PBE run on MoVSi2 (#65) finished: volume = 13.8 Å³/atom
PET-OMat-S (machine-learned potential) run on In3P2Sb (#44) finished: formation energy = -0.16 eV/atom
PBE run on MgCo2Sn2S2 (#12), -1.5% biaxial strain in the (001) plane finished: density of states within about 0.2 eV of the Fermi level = 0.483 states/eV per atom, spin polarisation near the Fermi level = 5.31 %, largest spin moment on one atom = 0.400 μB, energy relative to the unstrained cell = 3.107 meV/atom, mean in-plane stress, positive in tension = -1.784 GPa
HSE06@PBE run on In3GaTe4 (P3m1) finished: calculated smallest direct gap = 0.696 eV
PBE run on NaCuNb2O6 (#146) (remark: doubtful: it includes the strain energy of another functional's geometry) finished: formation energy = -2.08 eV/atom
MS2 run on HfZrCN (#10), -1% uniaxial strain along [001] finished: density of states within about 0.2 eV of the Fermi level = 0.241 states/eV per atom
MACE-MPA-0 (machine-learned potential) run on Mg2HgZnO4 (#99), P4mm order with 57% unlike pairs finished: energy relative to the P4mm order with 29% unlike pairs = -0.763 meV/atom
HSE06 run on SnSi2CGe2 (P3m1), +2% biaxial strain in the (0001) plane, other dimensions held finished: calculated band gap = 0.00 eV